A 2D sheet of tin monoselenide (SnSe) (+1% in-plane biaxial strain) was studied in r2SCAN (remark: doubtful: it relaxed to a cell whose proportions differ from the given one's by over 8%), where its energy difference ΔE with respect to the unstrained lattice equals 1.259 meV per atom and its avg. in-plane σ2D (tension > 0) equals 0.414 N/m.